[B3LYP-D4/C-PCM] the second transition state in the aqueous cleavage of the Si-H bond of SiH(SiH3)(OH)-H (a cluster model of silicon) by HF, 3 further explicit waters, etchant at 1 mol/L, associative path; at this point: Si-H breaks and H transfer: interatomic distance r(Si-H) for the bond to the departing group = 1.761 Å, absolute value of the imaginary frequency = 951 cm-1
[B3LYP-D4/C-PCM] first transition state in the aqueous cleavage of the Si-H bond of Si(OSiH3)2(SiH3)-H (a cluster model of silicon's native oxide) by water (helped by H3PO4), 3 further explicit waters, etchant at 1 mol/L, associative path; at this point: Si-O forms and 2 H transfers: interatomic distance r(Si-H) for the bond to the departing group = 1.491 Å, absolute value of the imaginary frequency = 618 cm-1, length of the forming Si–O bond = 1.824 Å, angle between the forming bond and the leaving-group bond = 86 degrees
[ωB97X-D3(BJ)] the gas-phase ligand exchange SiH(CH3)3 + GeH4 → SiH2(CH3)2 + GeH3CH3: r_Si–H (new bond in product 1) = 1.49 Å, MBO of the newly formed Si–H bond in product 1 = 0.95, partial atomic charge (Hirshfeld) on Si in product 1 = 0.34 e, length of the new germanium–carbon bond in the second reaction product = 1.95 Å, Ge-C Mayer BO (bond formed, product 2) = 1.06, Hirshfeld charge at the Ge center of the second product = 0.28 e
[ωB97X-D3(BJ)] reactant complex of the gas-phase protolysis SiH3N(CH3)2 + CH3C(O)OH → SiH2(N(CH3)2)(OC(CH3)(O)) + H2, in the singlet electronic state: silicon–hydrogen distance for the bond that the reaction cleaves = 1.48 Å, Mayer bond order of the Si–H bond broken in the reaction = 0.96, hydrogen–oxygen distance for the bond that the reaction cleaves = 1.01 Å, Mayer bond order of the H–O bond broken in the reaction = 0.89, d(Si–O) for the bond formed by the reaction = 3.66 Å, MBO of the Si–O bond that forms in the reaction = 0.00
[B3LYP-D4/C-PCM] the intermediate in the aqueous oxidation of the Si-H bond of Si(GeH3)(SiH3)2-H (a cluster model of SiGe) by H2O2, 3 further explicit waters, etchant at 1 mol/L, multistep oxidation; at this point: adduct: interatomic distance r(Si-H) for the bond to the departing group = 1.493 Å, Si-O bond length (entering group) = 1.946 Å, ∠(new bond, bond to LG) = 88 degrees
[B3LYP-D4/C-PCM] intermediate in the aqueous oxidation of the Si-H bond of Si(OSiH3)(SiH3)2-H (a cluster model of silicon's native oxide) by ClO⁻, 3 further explicit waters, etchant at 1 mol/L, multistep oxidation; at this point: adduct: interatomic distance r(Si-H) for the bond to the departing group = 1.494 Å
[ωB97X-D3(BJ)] reaction of SiHI₂OH with H₂O to form SiI₂(OH)₂ and H₂ in the gas phase: Si–H bond distance (reacting bond, first reactant) = 1.47 Å, Mayer bond index for the Si-H bond that reacts in the first reactant = 0.94, q(Si) (Hirshfeld, reactant 1) = 0.32 e, length of the reacting H–O bond in the second reactant = 0.96 Å, Mayer bond order of the reacting H-O bond in the second reactant = 1.00
[B3LYP-D4/C-PCM] the first intermediate in the aqueous oxidation of the Si-H bond of SiF3-H by H2O2 with F⁻, 3 further explicit waters, etchant at 1 mol/L, its parts already together, multistep oxidation; at this point: adduct: interatomic distance r(Si-H) for the bond to the departing group = 1.470 Å, Si-O bond length (entering group) = 1.719 Å, ∠(new bond, bond to LG) = 124 degrees
[B3LYP-D4/C-PCM] intermediate in the aqueous cleavage of the Si-H bond of SiH2(CH3)-H (a cluster model of hydrogen-rich SiC or SiCO) by HF2⁻, 3 further explicit waters, etchant at 1 mol/L, associative path; at this point: adduct: interatomic distance r(Si-H) for the bond to the departing group = 1.579 Å, Si-F bond length (entering group) = 1.948 Å, ∠(new bond, bond to LG) = 175 degrees
[B3LYP-D4/C-PCM] intermediate in the aqueous cleavage of the Si-H bond of SiH2(OH)-H by HF, 3 further explicit waters, etchant at 1 mol/L, associative path; at this point: adduct: interatomic distance r(Si-H) for the bond to the departing group = 1.490 Å, Si-F bond length (entering group) = 1.769 Å, ∠(new bond, bond to LG) = 91 degrees
[ωB97X-D3(BJ)] reaction of SiHCl₂F with HF to form SiCl₂F₂ and H₂ in the gas phase: Si–H bond distance (reacting bond, first reactant) = 1.47 Å, Mayer bond index for the Si-H bond that reacts in the first reactant = 0.95, q(Si) (Hirshfeld, reactant 1) = 0.43 e, length of the reacting H–F bond in the second reactant = 0.93 Å, Mayer bond order of the reacting H-F bond in the second reactant = 0.97
[B3LYP-D4/C-PCM] the second intermediate in the aqueous cleavage of the Si-H bond of SiH2(CH3)-H (a cluster model of hydrogen-rich SiC or SiCO) by OH⁻, 3 further explicit waters, etchant at 1 mol/L, associative path; at this point: with the bond broken and a new group on the center: interatomic distance r(Si-H) for the bond to the departing group = 3.496 Å, Si-O bond length (entering group) = 1.652 Å, ∠(new bond, bond to LG) = 38 degrees
[ωB97X-D3(BJ)] gas-phase protonolysis SiH₂(N(CH₃)₂)(OCH₃) + CH₃OH → SiH(N(CH₃)₂)(OCH₃)₂ + H₂: Si–H bond distance (reacting bond, first reactant) = 1.49 Å, Mayer bond index for the Si-H bond that reacts in the first reactant = 0.95, q(Si) (Hirshfeld, reactant 1) = 0.41 e, length of the reacting H–O bond in the second reactant = 0.96 Å, Mayer bond order of the reacting H-O bond in the second reactant = 0.98
[ωB97X-D3(BJ)] the transition state of the gas-phase protolysis SiH(N(CH3)2)3 + HI → SiI(N(CH3)2)3 + H2, singlet path: Si···H separation in the bond undergoing cleavage = 1.73 Å, Si–H Mayer BO (bond being broken) = 0.25, H···I separation in the bond undergoing cleavage = 2.10 Å, H–I Mayer BO (bond being broken) = 0.28, length of the forming Si–I bond = 3.19 Å, Si–I Mayer bond order (forming bond) = 0.37
[B3LYP-D4/C-PCM] first transition state in the aqueous oxidation of the Si-H bond of Si(SiH3)F2-H (a cluster model of silicon) by peracetic acid with HF, 3 further explicit waters, etchant at 1 mol/L, its parts already together, multistep oxidation; at this point: Si-O forms and 3 H transfers: interatomic distance r(Si-H) for the bond to the departing group = 1.476 Å, absolute value of the imaginary frequency = 437 cm-1, length of the forming Si–O bond = 2.051 Å, angle between the forming bond and the leaving-group bond = 78 degrees